DFT results

Compound, Space group, Case, Theory, Result
trigonal TaVN2, No. 150, -, WC, DOS within ~0.4 eV of EF 0.298 states/eV per atom
tetragonal Pt2PdCu3, No. 123, -, HSE, formation energy -0.2 eV/atom
tetragonal HfNiGa, No. 107, -, PBEsol+DMFT, long-time d-shell moment in the paramagnet (maximum over sites) 0.056 μB; largest instantaneous d-shell magnetic moment 1.019 μB; quasiparticle mass enhancement 1.104
hexagonal FeB, No. 187, +0.75% biaxial strain parallel to (11-20), PET-OMAD-S (machine-learned potential), elastic strain energy 1.125 meV per atom; mean in-plane stress σ∥ (positive = tensile) 3.465 GPa